{"formula": "ZnSr₂P₂", "sg": "Pmmn", "xc": "HSE06", "average volume per atom [Å^3/atom]": 25.3}